Simulation summary

formula	system	theory	remark	result
amorphous mixed oxide of indium, gallium and zinc in the atomic proportions 4:1:1	O atom (bonded to 4 In; 3.44 Å from the defect) at an O vacancy holding two H (charge 0; as two H on metals; the missing O was bonded to 3 In and 1 Ga; nearest metals In at 2.2 Å, In at 2.2 Å, In at 2.2 Å, Ga at 2.3 Å and In at 3.1 Å)	HSE06 on r²SCAN geometries	such values missed their lab check; a learned potential made the glass	quadrupole coupling C_Q of ¹⁷O 2.69 MHz
β-Si3N4(0001) surface with 6.0 NH2 and 6.0 NH groups per nm²	C atom (in C4H8O; bonded to 3 H and C) of reacted butanal (turned into C4H10NO (with NH2 from the slab, on Si)), adsorbed at a surface density of 0.67 × 10¹⁴ per cm²	r²SCAN ΔSCF on r²SCAN+rVV10 geometries	not checked against measurements; other products may be lower	core-level C 1s binding-energy shift (relative to C bonded to 3 H and C in gaseous butanal) -1.19 eV; initial-state part of the C 1s shift (relative to C bonded to 3 H and C in gaseous butanal) -0.25 eV; final-state (screening) part of the C 1s shift (relative to C bonded to 3 H and C in gaseous butanal) -0.94 eV
amorphous Al2O3 with 7.2 OH per nm²	reaction O-H* + Ru(dmbd)(CO)3 → O-Ru(CO)3(dmbd·H)* (Ru(dmbd)(CO)3 = tricarbonyl(2,3-dimethylbutadiene)ruthenium), 1.11 nm² cell	ωB97M-V//r²SCAN+rVV10	not checked against measurements; one patch of a glass that a learned potential made; the slab has a lower form	reaction energy (from the separated reactants to the adsorbed products) -0.23 eV
bare (111) face of copper	reaction C2H5O* + H2 → EtOH + H* at a full inhibitor layer of ethanol (bound by EtOH → C2H5O* + ½ H2; 4.7 per nm²), 1.48 nm² of surface per supercell	r²SCAN+rVV10	-	H-O distance at the transition state (a bond that the reaction forms) 1.33 Å; H-H distance at the transition state (a bond that the reaction breaks) 0.95 Å; O-Cu distance at the transition state (a bond that the reaction breaks, shortest of 3) 2.05 Å; O-Cu distance at the transition state (a bond that the reaction breaks, longest of 3) 2.98 Å; lower bound on the transition state's imaginary frequency 802 cm-1; zero-point correction to the transition-state energy (relative to the separated reactants) 0.07 eV